Calculated properties

| compound | symmetry | theory | result |
|---|---|---|---|
| C5H4O2N2 | P21 | r²SCAN+rVV10 | m$_{h}$* (∥ b) 1.4 m_0; hole effective mass at 16° from the c axis 7.8 m_0; hole effective mass at 16° from the a* axis 31 m_0 |
| C$_{12}$H$_{10}$Cl$_{2}$CuN$_{2}$O$_{5}$ | P-1 | r²SCAN+rVV10 | effective mass of holes at 14° to the b-axis 44 m_0 |
| Cs$_{5}$AsP$_{4}$Se$_{12}$ | P4$_{2}$/m | r²SCAN+rVV10 | hole effective mass in the ab plane 5.5 m_0; hole effective mass along the c axis 0.87 m_0 |
| K$_{5}$VO$_{4}$F$_{2}$ | Amm2 | DFT (r2SCAN) | hole effective mass along a 2.9 m_0 |
| Rb$_{3}$Au$_{3}$Cl$_{8}$ | C2/c | r²SCAN+rVV10 | m*$_{h}$ (13° off [101]) 0.13 m_0; m$_{h}$* (∥ b) 1.6 m_0; m*$_{h}$ (11° off [10−1]) 3.0 m_0 |
| CdInAlCl$_{6}$ | P312 | r²SCAN+rVV10 | hole effective mass in the ab plane 1.1 m_0; hole effective mass along the c axis 0.51 m_0 |
| Ba$_{2}$P$_{7}$I | P2$_{1}$/m | r²SCAN+rVV10 | m$_{h}$* (∥ b) 0.28 m_0; m* of holes at 11° from the a-axis 5.9 m_0; hole effective mass at 11 degrees from the direction perpendicular to the ab plane 22 m_0 |
| Sr$_{7}$GeN$_{6}$ | Pbcn | DFT (r2SCAN) | hole effective mass along the c axis 4.2 m_0; m$_{h}$* (∥ b) 12 m_0; hole effective mass along a 13 m_0 |